MACE-MPA-0 (machine-learned potential) run on monoclinic NiW3B4 [Cm] finished: lowest zone-centre optic mode frequency (negative when imaginary) = 84.84 1/cm
HISS run on Ba2GaNbO6 [Fm-3m], +3% biaxial strain in the (111) plane, other dimensions held finished: calculated band gap E_g = 5.3 eV
r2SCAN run on wolframite-type scandium orthoniobate finished: Debye temperature Θ_D from the average sound velocity = 559.6 K
HISS run on cubic FeRuRhGe [F-43m] finished: lowest zone-centre optic mode frequency (negative when imaginary) = 204.9 1/cm
r2SCAN run on orthorhombic HgP2 [Pna2_1], +1.5% uniaxial deformation along [001] finished: lattice constant a = 9.834 Å, lattice constant b = 5.415 Å, c-axis lattice parameter = 5.229 Å, mass per unit volume = 6.263 g/cm^3, average nearest-neighbor distance ⟨d_NN⟩ = 2.289 Å, shortest bond length from P to its first coordination sphere = 2.179 Å
r2SCAN run on RhSn2 [I4/mcm] (remark: without LO-TO splitting) finished: highest Γ-point phonon frequency = 228 1/cm
HISS+SOC run on PtAu [P4/nmm] finished: calculated band gap E_g = 0.0 eV [lab value: Au0.5Pt0.5 (alloy): band gap = 0 eV (metallic, no gap)]
r2SCAN run on Cd5S3Te2 [I-4m2] finished: cell volume per atom = 29 A^3/atom